| Crystal | Space group | Case | Theory | Remark | top zone-centre optical mode [cm⁻¹] |
|---|---|---|---|---|---|
| AlB2-type CrB2 | P6/mmm | - | DFT (LDA) | doubtful; without LO-TO splitting | 946 |
| CrPt4Ag3 | I4/mmm | - | MACE-MPA-0 (machine-learned potential) | without LO-TO splitting | 200 |
| Nb2MnCu9 | P4/mmm | - | DFT-PBEsol | not the ground state; without LO-TO splitting | 232 |
| V5Ag7 | C2/m | - | PET-OMat-S (machine-learned potential) | without LO-TO splitting | 239 |
| Sr4Ag3Ga | Pmm2 | - | DFT-PBEsol | without LO-TO splitting | 143 |
| MgIn3 | Pm-3m | - | DFT-PBEsol | without LO-TO splitting | 165 |
| Cs2HfF4I2 | I4/mmm | - | DFT (r2SCAN) | without LO-TO splitting | 601 |
| CaCd2P2 | P-3m1 | +2% biaxial strain in the (0001) plane | DFT-PBEsol | without LO-TO splitting | 249 |